Crystal	Space group	Theory	Theoretical VBM–CBM gap [eV]	measured
wurtzite SiGe	P63mc	PBE	0.39	Si0.5Ge0.5 (alloy, amorphous): optical gap = 1.45 eV (film, hydrogenated a-Si,Ge:H, about 50 at.% Ge, glow discharge, Tauc plot)